Simulation summary

r²SCAN predicts that the (11-20) surface plane of barium hexafluoroplumbate [R-3] (7.4 Å film) has an E_vac − E_CBM of 5.67 eV.

HISS gives a freestanding sheet of ordered CrTeBr0.5I0.5 [Pmm2] (2 layers) (remark: doubtful: this k-mesh is coarse for a metal) a workfunction of 5.94 eV.

PET-OMat-S (machine-learned potential) gives neutral interstitial H in MnPt3Sb8 [R-3] (24-atom cell, from the pure elements) (remark: not the ground state) a formation energy E_f of 0.26 eV.

GGA-PBEsol predicts that a neutral Pt-on-Ru antisite in RuRh2Pt [I-4m2] (32-atom cell, from the pure elements) has a formation energy E_f of -0.22 eV.

r2SCAN+D3(BJ) gives a freestanding sheet of I6Mg2Sr [C2/m] (2 layers) a cleavage energy E_cl of 0.17 J/m^2.

optB88-vdW predicts that the (101) surface plane of Ir4Nb5Rh [P4/mmm] (11.2 Å film) has a workfunction of 4.00 eV.

LDA gives the (100) surface plane of strontium peroxide [Cmcm] (12.9 Å film) a theoretical E_g^dir of 2.391 eV.

HSE06 gives Zn incorporated on the Ga sublattice in AgGaSTe [Cc] (1 in 8) a theoretical widest band gap in the vicinity of the Fermi level of 1.548 eV and a theoretical occupied-unoccupied gap of 0.000 eV.

GGA-PBEsol predicts that C4SiTi2W [P3m1] has a lowest zone-center optical phonon frequency (negative if imaginary) of 88.47 cm-1.

GGA-PBEsol predicts that a (001) film of LaRuIn4 (about 15 Å thick (on the ordered crystal's own axes), with Sn for the outermost In) has a workfunction of 3.33 eV.

HSE12s gives ordered HgSn0.5Ge0.5AsP [C2] (remark: doubtful: it includes the strain energy of another functional's geometry) a Hg2SnGeAs4–Hg2SnGeP4 mixing energy (I-4 endmembers as reference) of 8.504 meV atom⁻¹.

LDA gives Al3Ce2Ni2Si5 [Cm] (remark: doubtful: the average over energy may be far from the value at the Fermi level itself, and can even change the other way) a density of electronic states g(E) within roughly 0.4 eV on either side of the Fermi level of 1.013 states/eV per atom.

mBEEF predicts that Se incorporated on the Cu sublattice in Cu2O2Sr [Fddd] (1 in 12) (remark: doubtful: it includes the strain energy of another functional's geometry) has an energy of substitution of 0.80 eV.

HSE06 gives Na3AlAs2 [Ibam] a theoretical widest band gap in the vicinity of the Fermi level of 1.602 eV and a theoretical occupied-unoccupied gap of 1.602 eV.

optB88-vdW predicts that Ga incorporated on the Si sublattice (next to 1 C) in CGe5Si6 [C222] (1 in 12) has a theoretical occupied-unoccupied gap of 0.000 eV.

HSE06 gives the (100) surface plane of AgLiO4S [I-4] (10.1 Å film) a theoretical E_g^dir of 4.712 eV.

r²SCAN gives a neutral Ni-site vacancy in FeGaNbNi [I-4m2] (32-atom cell) an avg. 1NN radial relaxation around the defect (+ outward, − inward) of -0.024 Å and a largest atomic shift in the host crystal of 0.185 Å.

PBEsol+DMFT predicts that Cr incorporated on the Mg sublattice in B3 magnesium selenide (6.25% Cr) has a largest long-lived d-shell local moment in the paramagnetic state of 3.916 μ_B and a largest instantaneous d-shell magnetic moment of 3.971 μ_B.

LDA gives Sn incorporated on the Ni sublattice in epsilon-nickel nitride (1 in 18) a density of electronic states g(E) within roughly 0.4 eV on either side of the Fermi level of 0.602 states/eV per atom.

MACE-MPA-0 (machine-learned potential) gives Nb2W5C7 [P-6m2] a bulk modulus B_0 of 434 GPa.

WC predicts that ordered CuTe0.125Se0.375S0.5 [P1] (remark: doubtful: it includes the strain energy of another functional's geometry) has a Cu2TeS–Cu2SeS mixing energy (Cmc21 endmembers as reference) of 1.179 meV atom⁻¹.

SevenNet-l3i5 (machine-learned potential) predicts that Au incorporated on the Ti sublattice in 211 MAX phase AlCTi2 (1 in 16) has an energy of substitution of 2.47 eV.

HSE06 predicts that the (010) surface plane of Ag2SSe2Sn [Cmc21] (3.6 Å film) has a surface energy per unit area of 0.21 J/m^2.

GGA-PBEsol predicts that neutral Ta on the Ti site (site 1 of 2) in ordered TiTa0.25Nb0.75C2 [C2/m] (48-atom cell, from the pure elements) has a formation energy E_f of 0.43 eV.